| compound | space group | theory | result |
|---|---|---|---|
| Sr2RhIrN2 | Pmmm | r2SCAN | electrons per atom (filled shells, Rh 4d) 8.0; band centre from the Fermi level (filled shells, Rh 4d) -2.35 eV; electrons per atom (filled shells, Ir 5d) 7.7; band centre from the Fermi level (filled shells, Ir 5d) -2.47 eV; electrons per atom (filled shells, N 2p) 4.2; band centre from the Fermi level (filled shells, N 2p) -4.47 eV |
| KHgF₃ | Pm3̄m | r2SCAN | elastic constant (C11) 104 GPa; elastic constant (C12) 38.4 GPa; elastic constant (C44) 6.8 GPa |
| Mg₂Rh₃Al₅ | C2/c | r2SCAN | reflectance (450 nm) 49 %; reflectance (550 nm) 53 %; reflectance (633 nm) 56 %; reflectance (650 nm) 56 % |
| Fe6NiPt | Cmmm | r2SCAN | log moment slope with log volume 0.46; hydrostatic bulk modulus 188 GPa |